Calculated properties

In2Sn2IBr5 (Cm) by DFT-PBEsol -> polycrystalline shear modulus in the Voigt-Reuss-Hill approximation 5.46 GPa, Hill Young's modulus EH 14.15 GPa, ω_max(Γ) of the simulation cell 158.8 cm^-1, enthalpy of mixing ΔH_mix from the C2/m end members InSnI3 and InSnBr3 1.844 meV atom⁻¹, ν_VRH 0.296, speed of sound (longitudinal, polycrystalline) 1.998 km/s
BaTa2O6 (P-31m) by SevenNet-l3i5 (machine-learned potential) -> polycrystalline shear modulus in the Voigt-Reuss-Hill approximation 40.23 GPa, Hill Young's modulus EH 105.8 GPa, second-order elastic constant C11 212.7 GPa, second-order elastic constant C12 113.4 GPa, second-order elastic constant C13 51.16 GPa, second-order elastic constant C33 98.61 GPa